First-principles data

With DFT-r2SCAN, we obtain for Al$_\text{Si}$ in S4 Sc5 Si1 (space group No. 87) (1 out of 4) a substitution energy of 1.76 eV.
With DFT (LDA), we obtain for Ga$_\text{Cd}$ in Cd1 Te4 Zn3 (space group No. 1) (1 out of 4) (remark: doubtful: it includes the strain energy of another functional's geometry) a substitution energy of 0.66 eV.
With DFT-HSE06, we obtain for Pd$_\text{Si}$ in Si2 Ta1 (space group No. 153) (1 out of 18) (remark: doubtful: it includes the strain energy of another functional's geometry) a substitution energy of 0.79 eV.
With DFT-HSE06, we obtain for F$_\text{O}$ (5-fold site) in O6 Sr2 Te1 Zn1 (space group No. 12) (1 out of 24) (remark: doubtful: it includes the strain energy of another functional's geometry) a substitution energy of 0.16 eV.
Calculations on I$_\text{S}$ in Mg2 S1 Te3 Zn2 (space group No. 6) (1 out of 4) with r2SCAN+SOC (remark: doubtful) yield a substitution energy of 2.20 eV.
With DFT-r2SCAN, we obtain for Re substituting for Mo in ZrWMo2S8 (space group P-6m2) (1 in 6) (remark: doubtful: it includes the strain energy of another functional's geometry) a substitution energy of 1.66 eV.
Calculations on Lu$_\text{Y}$ in Ag6 Mg1 Y1 (space group No. 12) (1 out of 4) with r2SCAN+SOC (remark: doubtful: it includes the strain energy of another functional's geometry) yield a substitution energy of 0.00 eV.
With r2SCAN+SOC, we obtain for Sc substituting for V in C15 TaV2 (space group Fd-3m) (1 in 16) a substitution energy of 2.29 eV.
Calculations on Ge$_\text{Mo}$ in Cr3Si-type Mo$_{3}$Sn (1 out of 24) with DFT-HSE06 yield a substitution energy of 1.54 eV.
With DFT (LDA), we obtain for Ag$_\text{Mg}$ in In5 Mg1 Ni1 (space group No. 123) (1 out of 4) (remark: doubtful: it includes the strain energy of another functional's geometry) a substitution energy of 0.63 eV.
Calculations on Hf$_\text{Y}$ in Pt1 Si1 Y1 (space group No. 62) (1 out of 8) with DFT-HSE06 yield a substitution energy of 0.64 eV.
Calculations on Ni$_\text{Co}$ (site 1 of 8) in Co2 Ge2 Nb1 V1 (space group No. 6) (1 out of 16) with r2SCAN+rVV10 (remark: doubtful: it includes the strain energy of another functional's geometry) yield a substitution energy of 0.56 eV.